Task: estimate the PBE result for Br_{Se} in a sheet of ordered GaSe₀.₅S₀.₅ (1-in-8 replacement) (remark: doubtful: the k-mesh, or the interpolation on it, may be too coarse).
Answer: cell length a 3.752 Å, cell parameter along the b axis 6.543 Å, ⟨dNN⟩ (dopant site, 3-fold coordination) 2.685 Å and change in the in-plane area per atom 1.893 %

Q: What does r2SCAN give for MgHg2STe2 (P3m1)?
A: The cell length a is 4.486 Å and the c-axis length is 10.83 Å.